crystal	case	theory	remark	Ea [eV]	reverse reaction barrier with the products still adsorbed [eV]	Ea,overall (largest rise from any state to a later one, incl. desorption) [eV]
Si(100)-(2×1), with one H on each dimer atom	etch step (*Si)SiCl3 → *SiCl + SiCl2(g) (SiCl2 leaving; once the site has reacted with 2 HCl), 1.18 nm² cell	r2SCAN+rVV10	this method missed its lab check on barriers	1.70	0.16	1.93